DFT results

When hole self-trapping in pyrochlore In2Ge2O7 is calculated with r2SCAN, the trapping energy is 0.65 eV, the level above valence band is 2.16 eV and the distortion energy is 1.51 eV. We ran r2SCAN on electron self-trapping in double perovskite Sr2InTaO6 and found that its trapping energy is 0.45 eV, its level below conduction band is 1.46 eV, its distortion energy is 1.01 eV and its hopping barrier is 0.18 eV. When a self-trapped hole in MgCdSe2 in R3m is calculated with r2SCAN+rVV10 (remark: no self-trapped carrier was found), the trapping energy is 0.00 eV. When hole self-trapping in C10H18N2O8Zn in P21/c, no. 14 is calculated with r2SCAN+rVV10, the trapping energy is 0.50 eV, the level above valence band is 1.21 eV, the distortion energy is 0.71 eV and the hopping barrier is 0.50 eV. When hole self-trapping in 1T-TiS2 in P-3m1, no. 164 is calculated with r2SCAN+rVV10 (remark: no self-trapped carrier was found), the trapping energy is 0.00 eV. We ran r2SCAN+rVV10 on a self-trapped electron in ZnAl2Te4 in I-4 (remark: no self-trapped carrier was found) and found that its trapping energy is 0.00 eV. When hole self-trapping in Li2B6O9F2 in Cc, no. 9 is calculated with r2SCAN, the trapping energy is 1.26 eV, the level above valence band is 3.22 eV, the distortion energy is 1.96 eV and the hopping barrier is 0.83 eV. We ran r2SCAN on electron self-trapping in HfO2 in Pca21, no. 29 and found that its trapping energy is 0.36 eV, its level below conduction band is 1.33 eV, its distortion energy is 0.97 eV and its hopping barrier is 0.13 eV. We ran r2SCAN on electron self-trapping in Sc2(SeO3)2(SeO4) in P21/c, no. 14 and found that its trapping energy is 1.77 eV, its level below conduction band is 3.82 eV, its distortion energy is 2.05 eV and its hopping barrier is 1.03 eV. We ran r2SCAN+rVV10 on hole self-trapping in SrCuSb in P63/mmc, no. 194 (remark: no self-trapped carrier was found) and found that its trapping energy is 0.00 eV. When electron self-trapping in BiB2O4F in P32, no. 145 is calculated with r2SCAN, the trapping energy is 1.07 eV, the level below conduction band is 2.43 eV, the distortion energy is 1.36 eV and the hopping barrier is 0.27 eV. When hole self-trapping in In8As7P in F-43m, no. 216 is calculated with r2SCAN+rVV10 (remark: no self-trapped carrier was found), the trapping energy is 0.00 eV. We ran r2SCAN+rVV10 on a self-trapped hole in Ca2AuSb in Fm-3m (remark: no self-trapped carrier was found) and found that its trapping energy is 0.00 eV. We ran r2SCAN+rVV10 on a self-trapped hole in Ge4TeSe3 in R3m (remark: no self-trapped carrier was found) and found that its trapping energy is 0.00 eV. When electron self-trapping in C16H15NO3S2 in P-1, no. 2 is calculated with r2SCAN+rVV10, the trapping energy is 0.28 eV, the level below conduction band is 0.77 eV and the distortion energy is 0.49 eV. When hole self-trapping in C17H17NO4Zn in C2, no. 5 is calculated with r2SCAN+rVV10, the trapping energy is 0.49 eV, the level above valence band is 1.55 eV and the distortion energy is 1.06 eV. When a self-trapped electron in BaMg3(CO3)4 in R32 is calculated with r2SCAN, the trapping energy is 1.82 eV, the level below conduction band is 4.39 eV, the distortion energy is 2.57 eV and the hopping barrier is 0.91 eV. We ran r2SCAN on electron self-trapping in Ca2Mg2GeSi in P4mm, no. 99 (remark: no self-trapped carrier was found) and found that its trapping energy is 0.00 eV. We ran r2SCAN on a self-trapped electron in Cu2In2Se3S in C2 (remark: no self-trapped carrier was found) and found that its trapping energy is 0.00 eV. When a self-trapped hole in chalcopyrite AgInSe2 in I-42d is calculated with r2SCAN+rVV10 (remark: no self-trapped carrier was found), the trapping energy is 0.00 eV. When a self-trapped hole in Dy3CuGeSe7 in P63 is calculated with r2SCAN (remark: no self-trapped carrier was found), the trapping energy is 0.00 eV. When a self-trapped electron in SrMgP3O2N5 in P21/c is calculated with r2SCAN, the trapping energy is 0.66 eV, the level below conduction band is 3.39 eV, the distortion energy is 2.73 eV and the hopping barrier is 0.66 eV. We ran r2SCAN on hole self-trapping in BaAg2S2 in P-3m1, no. 164 (remark: no self-trapped carrier was found) and found that its trapping energy is 0.00 eV. When hole self-trapping in Ba6SrZr(BO3)6 in R-3, no. 148 is calculated with r2SCAN, the trapping energy is 0.92 eV, the level above valence band is 2.25 eV and the distortion energy is 1.33 eV.